rearranged form of fluorinated β-Ga2O3(010), with terminal F and bridging F, recoil ejection of O from the surface, kick 50° from the outward normal at a random open azimuth to the O atom, which has 3 O-Ga bonds to the surface and lies 1.75 Å below the highest atom, 1.37 nm² cell at 0 K | PBEsol on r²SCAN geometries (remark: not checked against measurements) | frozen-atom removal energy (to take neutral O far away with every atom frozen) 8.09 eV
AlN(0001) with 0.75 ML NH2 and 0.25 ML NH3 on top Al sites, recoil ejection of NH2 from the surface, NH2 launched as a whole along the outward normal, its N having 1 bond to surface Al and lying 0.57 Å below the outermost atom, 1.00 nm² surface cell, T = 0 K | HSE06 on r²SCAN geometries (remark: not checked against measurements) | frozen-atom removal energy (to take neutral NH2 far away with every atom frozen) 4.46 eV